Simulation summary

According to PET-OMAD-S (machine-learned potential), Al₂TaC₂ in C2/m (chemically ordered, Immm) has a relative energy E_rel (reference: C2/c ordering) of 27.64 meV atom⁻¹.
According to LDA, YScTe₄ in C2 (remark: doubtful: it includes the strain energy of another functional's geometry) has a relative energy E_rel (reference: C2/c ordering) of -13.44 meV atom⁻¹.
At the LAK level, NaSbTe₂ in Fdd2 (remark: doubtful: it includes the strain energy of another functional's geometry) shows a relative energy E_rel (reference: C2/c ordering) of 3.531 meV atom⁻¹.
According to PET-MAD-S 1.6+D3(BJ) (machine-learned potential), LuInCl₆ in C2 has a relative energy E_rel (reference: C2/c ordering) of 1.707 meV atom⁻¹.
At the EAM (force field) level, Pd₄AgAu₂ in C2 (chemically ordered, Imm2) shows a relative energy E_rel (reference: C2/c ordering) of 0.899 meV atom⁻¹.
According to TPSS, CsRbO2 in C2 (C2 order with 62% unlike pairs) (remark: doubtful: it includes the strain energy of another functional's geometry) has a relative energy E_rel (reference: C2/c ordering) of 1.016 meV atom⁻¹.
At the PBEsol level, NiPd₃Au₃Al in Ama2 shows a relative energy E_rel (reference: C2/c ordering) of -15.40 meV atom⁻¹.